Calculated properties

Calculations on a single Cu adatom on bare GaN(10-10) with r²SCAN+rVV10 yield a distance to the nearest N atom (at the easiest hop's saddle) of 2.30 Å, a height above the clean surface's outermost atom (at the easiest hop's saddle) of 1.18 Å, a Bader charge (at the easiest hop's saddle) of 0.28 e and a magnitude of its Hirshfeld spin moment (at the easiest hop's saddle) of 0.30 μB. Calculations on a single Fe adatom on bare TiN(100) with r²SCAN+rVV10 yield a distance to the nearest N atom (at its lowest site) of 1.86 Å, a height above the clean surface's outermost atom (at its lowest site) of 1.77 Å, a Bader charge (at its lowest site) of -0.07 e and a magnitude of its Hirshfeld spin moment (at its lowest site) of 3.54 μB. Calculations on a Ni monomer on bare AlN(10-10) with r²SCAN+rVV10 (remark: functionals disagree on its spin) yield a distance to the nearest N atom (at the easiest hop's saddle) of 1.86 Å, a height above the clean surface's outermost atom (at the easiest hop's saddle) of 1.59 Å, a Bader charge (at the easiest hop's saddle) of -0.12 e and a magnitude of its Hirshfeld spin moment (at the easiest hop's saddle) of 0.35 μB.